Simulation summary

formula; symmetry; method; result
NbSiSe; P4/nmm; r²SCAN+rVV10; "elastic constant (C11) 242 GPa; elastic constant (C12) 58.1 GPa; elastic constant (C13) 27.1 GPa; elastic constant (C33) 53.9 GPa; elastic constant (C44) 15.8 GPa; elastic constant (C66) 114 GPa"
BaRh2Sn; R-3m, rhombohedral; r2SCAN meta-GGA; "elastic constant (C11) 150 GPa; elastic constant (C12) 64.7 GPa; elastic constant (C13) 23.8 GPa; elastic constant (C33) 89.3 GPa; elastic constant (C44) 14.3 GPa; elastic constant (C14) -2.7 GPa"
BaInGa3; I4mm; r2SCAN meta-GGA; "elastic constant (C11) 69.1 GPa; elastic constant (C12) 38.6 GPa; elastic constant (C13) 35.3 GPa; elastic constant (C33) 82.5 GPa; elastic constant (C44) 33.9 GPa; elastic constant (C66) 31.7 GPa"
TaPt6Zn; P4/mmm; r2SCAN meta-GGA; "elastic constant (C11) 353 GPa; elastic constant (C12) 197 GPa; elastic constant (C13) 210 GPa; elastic constant (C33) 343 GPa; elastic constant (C44) 119 GPa; elastic constant (C66) 118 GPa"
Y6Au5Ga; Immm; r2SCAN meta-GGA; "elastic constant (C11) 138 GPa; elastic constant (C12) 70.0 GPa; elastic constant (C13) 62.0 GPa; elastic constant (C22) 131 GPa; elastic constant (C23) 69.3 GPa; elastic constant (C33) 139 GPa"
ScCoSb; P-62m, hexagonal; r2SCAN meta-GGA; "elastic constant (C11) 153 GPa; elastic constant (C12) 65.4 GPa; elastic constant (C13) 80.9 GPa; elastic constant (C33) 196 GPa; elastic constant (C44) 68.1 GPa"
CrMnRhZn; F-43m, cubic; r2SCAN meta-GGA; "elastic constant (C11) 175 GPa; elastic constant (C12) 120 GPa; elastic constant (C44) 104 GPa"
La2Sn3Bi3; Pmmm; r²SCAN+rVV10; "elastic constant (C44) 14.5 GPa; elastic constant (C55) 24.5 GPa; elastic constant (C66) 32.3 GPa"
Ca3Hg; Pnma, orthorhombic; r2SCAN meta-GGA; "elastic constant (C44) 11.7 GPa; elastic constant (C55) 14.9 GPa; elastic constant (C66) 17.9 GPa"
TaVO4; P2_1/c, monoclinic; r²SCAN+U; elastic constant (C46) -56.8 GPa
Sc3MnRu2; P4/mmm, tetragonal; r2SCAN meta-GGA; "elastic constant (C11) 218 GPa; elastic constant (C12) 69.4 GPa; elastic constant (C13) 70.0 GPa; elastic constant (C33) 151 GPa; elastic constant (C44) 52.9 GPa; elastic constant (C66) 57.0 GPa"
BaLaSn; I4/mmm; r2SCAN meta-GGA; "elastic constant (C11) 56.4 GPa; elastic constant (C12) 14.1 GPa; elastic constant (C13) 17.7 GPa; elastic constant (C33) 62.2 GPa; elastic constant (C44) 15.2 GPa; elastic constant (C66) 23.4 GPa"
Y2CrC2; C2/m, monoclinic; r2SCAN meta-GGA; "elastic constant (C11) 213 GPa; elastic constant (C12) 46.6 GPa; elastic constant (C13) 64.6 GPa; elastic constant (C22) 247 GPa; elastic constant (C23) 49.9 GPa; elastic constant (C33) 210 GPa"
Ni4Pt4Ga; I4/mmm, tetragonal; r2SCAN meta-GGA; "elastic constant (C11) 368 GPa; elastic constant (C12) 134 GPa; elastic constant (C13) 183 GPa; elastic constant (C33) 312 GPa; elastic constant (C44) 122 GPa; elastic constant (C66) 53.6 GPa"
Y4PTe2Se; P2/m, monoclinic; r²SCAN+rVV10; elastic constant (C46) 23.4 GPa
BaAu2Bi4; P4_2/mnm, tetragonal; r²SCAN+rVV10; "elastic constant (C11) 72.5 GPa; elastic constant (C12) 55.3 GPa; elastic constant (C13) 48.6 GPa; elastic constant (C33) 79.7 GPa; elastic constant (C44) 20.5 GPa; elastic constant (C66) 11.5 GPa"
ZnMo2O4; P1, triclinic; r²SCAN+U; "elastic constant (C45) -2.8 GPa; elastic constant (C46) 2.0 GPa; elastic constant (C56) -1.8 GPa"
Rh4PdPt4; I4/mmm; r2SCAN meta-GGA; "elastic constant (C11) 376 GPa; elastic constant (C12) 123 GPa; elastic constant (C13) 190 GPa; elastic constant (C33) 331 GPa; elastic constant (C44) 133 GPa; elastic constant (C66) 69.8 GPa"
BaLaNi4Si2; P-6m2; r2SCAN meta-GGA; "elastic constant (C11) 190 GPa; elastic constant (C12) 68.8 GPa; elastic constant (C13) 48.0 GPa; elastic constant (C33) 139 GPa; elastic constant (C44) 14.8 GPa"
LaScW2C3; Cm; r2SCAN meta-GGA; elastic constant (C46) -10.0 GPa
Y6CO2N2; C2/m, monoclinic; r2SCAN meta-GGA; "elastic constant (C44) 97.7 GPa; elastic constant (C55) 86.4 GPa; elastic constant (C66) 93.5 GPa; elastic constant (C15) 6.9 GPa; elastic constant (C25) 0.0 GPa; elastic constant (C35) 1.6 GPa"
Sr4AgTi3O12; Im-3m, cubic; r2SCAN meta-GGA; "elastic constant (C11) 278 GPa; elastic constant (C12) 118 GPa; elastic constant (C44) 97.8 GPa"
WP3O9; Cc, monoclinic; r²SCAN+U; elastic constant (C46) 12.8 GPa
C14H15BrO; P2_1, monoclinic; r²SCAN+rVV10; "elastic constant (C11) 16.1 GPa; elastic constant (C12) 7.1 GPa; elastic constant (C13) 10.5 GPa; elastic constant (C22) 19.6 GPa; elastic constant (C23) 9.7 GPa; elastic constant (C33) 30.6 GPa"